{"formula": "γ-N3Nb4", "case": "+1.5% biaxial strain parallel to (110), zero out-of-plane strain", "xc": "GGA-PBE", "DOS within ~0.2 eV of EF [states/eV per atom]": 0.424, "ΔE vs. the undeformed cell [meV atom⁻¹]": 10.33, "average in-plane normal stress (+ tensile, − compressive) [GPa]": 9.140}
{"formula": "HfSnS2Se2", "sg": "P3m1", "case": "-4.5% biaxial strain in the (0001) plane, other dimensions held", "xc": "GLLB-SC", "effective mass of electrons [m_e]": 0.41}